Q: What does r2SCAN+D3(BJ)-ATM give for C10H6As4O4 (space group Fmmm)?
A: The E_form is -0.1 eV per atom.